## In-Ga-Zn oxide (amorphous, 2:1:2 metal atomic ratio), O atom (bonded to 2 Ga and 2 Zn; to 2 Ga and 1 Zn without the defect; 2.89 Å from the defect) at an O vacancy (charge 0; the missing O was bonded to 1 In and 2 Ga; nearest metals Ga at 1.2 Å, In at 1.9 Å, Ga at 2.1 Å, Ga at 3.3 Å and Zn at 3.4 Å)
r2SCAN results
remark: not checked against measurements; a learned potential made the glass; it may ionize in a larger cell; with the core hole its sign may differ
initial-state O 1s binding-energy shift (relative to its element's mean in the defect-free film): -0.20 eV
initial-state O 1s binding-energy shift (relative to the same atom without the defect): -0.30 eV

## gas-phase dissociative ionization e⁻ + GaMe(OiPr) → Ga(OiPr)⁺ + CH3 + 2 e⁻
ωB97M-V//ωB97X-D3(BJ) results
remark: not checked against measurements
thermochemical threshold energy at 0 K: 9.69 eV